Simulation summary

Calculations on RuAgCu2 in P2/m with r2SCAN yield a shortest distance from Cu to its first shell of neighbours of 2.545 Å and a longest distance from Cu to its first shell of neighbours of 2.775 Å.

With PBEsol, we obtain for Ni2AgCu5 in C2/m a shortest distance from Cu to its first shell of neighbours of 2.457 Å and a longest distance from Cu to its first shell of neighbours of 2.658 Å.

Calculations on monoclinic Ru3CoCu6Al2 in #8 with PBEsol yield a shortest distance from Cu to its first shell of neighbours of 2.436 Å and a longest distance from Cu to its first shell of neighbours of 3.144 Å.

Calculations on monoclinic Sr2Cu2ZrSe5 in #12 with r2SCAN yield a shortest distance from Cu to its first shell of neighbours of 2.406 Å and a longest distance from Cu to its first shell of neighbours of 2.454 Å.

Calculations on monoclinic CuInI4 in #12 with r2SCAN+D3(BJ) yield a shortest distance from Cu to its first shell of neighbours of 2.864 Å and a longest distance from Cu to its first shell of neighbours of 2.881 Å.

Calculations on η2-AlCu in C2/m with r2SCAN yield a shortest distance from Cu to its first shell of neighbours of 2.383 Å and a longest distance from Cu to its first shell of neighbours of 2.756 Å.

Calculations on monoclinic Co3CuSe4S4 in #12 with r2SCAN yield a shortest distance from Cu to its first shell of neighbours of 2.260 Å and a longest distance from Cu to its first shell of neighbours of 2.260 Å.

Calculations on Ir3AgCu4 in Cm with r2SCAN yield a shortest distance from Cu to its first shell of neighbours of 2.596 Å and a longest distance from Cu to its first shell of neighbours of 2.786 Å.